[rev-vdW-DF2//r²SCAN+rVV10] bare (110) face of tungsten, bis(acetylacetonato)dioxomolybdenum adsorbed on a full inhibitor layer of acetylacetone (enol) (bound by Hacac → C5H7O2* + ½ H2; 2.7 per nm²), supercell area of 1.48 nm² (remark: not checked against measurements): energy of molecular adsorption, with negative values meaning bound = -0.75 eV
[HSE06-D3(BJ)//r²SCAN+rVV10] amorphous Ta2O5 with 4.7 OH per nm², carrying the product of O-H* + Ru(acac)2(CO)2 → O-Ru(acac)(CO)2* + Hacac, H2 adsorbed, supercell area of 1.27 nm² (remark: not checked against measurements; one patch of a glass that a learned potential made; the precursor's own reaction is doubtful; the reference surface relaxed to a lower form; the slab has a lower form): energy of molecular adsorption, with negative values meaning bound = -0.11 eV
[optB88-vdW//r²SCAN+rVV10] Si0.5Ge0.5(100) with Si–Ge dimers each carrying OH on the Si and H on the Ge, the OH alternating sides along the row, RuO4 adsorbed, supercell area of 1.22 nm² (remark: not checked against measurements; a lower, reacted state exists; an electron probably moves on adsorption; one random arrangement of the alloy): energy of molecular adsorption, with negative values meaning bound = -0.91 eV
[optB88-vdW//r²SCAN+rVV10] disordered RuO2 layer on Ru(0001), with 3.8 OH per nm² (a model of ruthenium's native oxide), dichlorobis(cyclopentadienyl)hafnium adsorbed, 1.57 nm² cell (remark: not checked against measurements; includes a rearrangement of the surface; its electronic state is in doubt; one patch of a glass that a learned potential made): energy of molecular adsorption, with negative values meaning bound = -1.52 eV